We ran G0W0@r2SCAN (with r2SCAN's spin-orbit coupling added) on GaAl$_2$As$_3$ in Cc, #9 and found that its computed least direct gap by G0W0 with spin-orbit coupling is 2.51 eV and its computed excess of the least direct gap over the band gap by G0W0 with spin-orbit coupling is 0.22 eV.

When CaLaZn$_{10}$ in Pmmm, #47 is calculated with r2SCAN meta-GGA, the shear modulus is 46 GPa and the Young's modulus is 115 GPa.

When BaPdSn in P21/c is calculated with r2SCAN meta-GGA, the spin polarisation of the current, negative for the minority spin is 0.00 %, the lowest plasma frequency of any direction is 1.66 eV, the highest plasma frequency of any direction is 2.49 eV, the resistivity times mean free path is 58.7 10⁻¹⁶ Ω m², the resistivity times mean free path, along the best axis is 40.5 10⁻¹⁶ Ω m² and the resistivity times mean free path, along the worst axis is 78.3 10⁻¹⁶ Ω m².

We ran r2SCAN+D4, with independent particles on silver subfluoride (Ag$_2$F) in P$\bar{3}$m1, #164 and found that its film's extinction coefficient k at 193 nm is 0.88 and its film's refractive index n at 193 nm is 1.69.

We ran Boltzmann equation in r2SCAN on SmMoO$_4$F in P2$_1$/c, #14 and found that its share of the lattice thermal conductivity that is tunnelling between modes at 300 K by the Boltzmann equation in r2SCAN is 17.02 %, its ratio of the best direction's lattice thermal conductivity to the worst's at 300 K by the Boltzmann equation in r2SCAN is 1.40, its lattice thermal conductivity in its worst direction at 300 K by the Boltzmann equation in r2SCAN is 1.76 W/(m K), its mean width of the phonons, as a share of their frequency, at 300 K by the Boltzmann equation in r2SCAN is 3.37 % and its mean lattice thermal conductivity in r2SCAN at 300 K is 2.09 W/(m K).

We ran r2SCAN+rVV10 on NaGeSbO$_5$ in C2/c, #15 and found that its net magnetic moment is 0.00 μB per atom.

When Cd2OSe in I-42d is calculated with HSE06 hybrid DFT, the complexity factor of the holes in HSE06 is 2.1, the hole mass in HSE06, in the lightest direction is 0.49 mₑ, the hole mass in HSE06, in the heaviest direction is 3.59 mₑ, the least vertical distance from the holes' band to the next, near its edge, in HSE06 is 0.27 eV, the assured complexity factor of the holes in HSE06 is 2.1 and the assured density-of-states mass of the holes in HSE06 is 1.68 mₑ.

When orthorhombic Cd$_2$SnO$_4$ is calculated with HSE06 hybrid DFT, the lattice thermal conductivity along a at 300 K by the Boltzmann equation in HSE06 is 5.14 W/(m K), the lattice thermal conductivity along b at 300 K by the Boltzmann equation in HSE06 is 4.18 W/(m K), the lattice thermal conductivity along c at 300 K by the Boltzmann equation in HSE06 is 8.07 W/(m K), the free path beyond which half of the heat is carried at 300 K by the Boltzmann equation in HSE06 is 22.5 nm, the mean lattice thermal conductivity with one isotope of each element at 300 K by the Boltzmann equation in HSE06 is 5.85 W/(m K) and the share of the heat-carrying phonons' scattering that is by four-phonon collisions at 300 K by the Boltzmann equation in HSE06 is 7.1 %.